Calculated properties

a collision-limit estimate on r2SCAN-D4//PBE0-D3(BJ) predicts that the gas-phase reaction Ni(CO)4 → Ni(CO)3 + CO (remark: not checked against measurements) has a log10 of an upper bound on the high-pressure rate constant in s⁻¹ (200 °C) of 3.2, a log10 of an upper bound on the high-pressure rate constant in s⁻¹ (300 °C) of 5.8 and a log10 of an upper bound on the high-pressure rate constant in s⁻¹ (400 °C) of 7.6.